MgN$_{2}$H$_{6}$I$_{2}$ [C2/m] was studied in r2SCAN+rVV10, where its modulus of rigidity (G) equals 8.8 GPa, its elastic modulus (E) equals 22.4 GPa, its Poisson's ratio ν equals 0.27, its crystal density equals 3.13 g cm⁻³, its bulk modulus under hydrostatic loading equals 16.1 GPa and its A$_{U}$ equals 0.49.
Within r2SCAN+rVV10, C$_{3}$H$_{10}$Cd$_{2}$N$_{2}$Se$_{2}$ [Cmc2$_{1}$] is found to have a modulus of rigidity (G) of 7.2 GPa, an elastic modulus (E) of 19.6 GPa, a Poisson's ratio ν of 0.36, a crystal density of 3.19 g cm⁻³, a bulk modulus under hydrostatic loading of 23.2 GPa and an A$_{U}$ of 1.4.
Sc$_{2}$Cu$_{2}$Ge$_{4}$O$_{13}$ [P2$_{1}$/m] was studied in DFT (r2SCAN), where its modulus of rigidity (G) equals 44.2 GPa, its elastic modulus (E) equals 114 GPa, its Poisson's ratio ν equals 0.28, its crystal density equals 4.51 g cm⁻³, its bulk modulus under hydrostatic loading equals 76.7 GPa and its A$_{U}$ equals 1.1.
Within DFT (r2SCAN), ordered Hf$_{2}$CSe$_{0.5}$S$_{0.5}$ [P-6m2] is found to have a modulus of rigidity (G) of 125 GPa, an elastic modulus (E) of 304 GPa, a Poisson's ratio ν of 0.21, a crystal density of 11.5 g cm⁻³, a bulk modulus under hydrostatic loading of 175 GPa and an A$_{U}$ of 0.06.
Hf$_{2}$C [Fd-3m] was studied in DFT (r2SCAN), where its modulus of rigidity (G) equals 78.3 GPa, its elastic modulus (E) equals 201 GPa, its Poisson's ratio ν equals 0.28, its crystal density equals 12.4 g cm⁻³, its bulk modulus under hydrostatic loading equals 153 GPa and its A$_{U}$ equals 1.6.
NbCuGe [I4/mmm] was studied in DFT (r2SCAN), where its modulus of rigidity (G) equals 85.9 GPa, its elastic modulus (E) equals 222 GPa, its Poisson's ratio ν equals 0.29, its crystal density equals 8.60 g cm⁻³, its bulk modulus under hydrostatic loading equals 178 GPa and its A$_{U}$ equals 0.51.
Within r2SCAN+rVV10, C14H15Cl2NS [P-1] is found to have a modulus of rigidity (G) of 5.7 GPa, an elastic modulus (E) of 14.8 GPa, a Poisson's ratio ν of 0.29, a crystal density of 1.47 g cm⁻³, a bulk modulus under hydrostatic loading of 11.4 GPa and an A$_{U}$ of 0.67.
NiAgIn2 [Imm2] was studied in DFT (r2SCAN), where its modulus of rigidity (G) equals 32.4 GPa, its elastic modulus (E) equals 85.7 GPa, its Poisson's ratio ν equals 0.32, its crystal density equals 8.74 g cm⁻³, its bulk modulus under hydrostatic loading equals 73.1 GPa and its A$_{U}$ equals 1.3.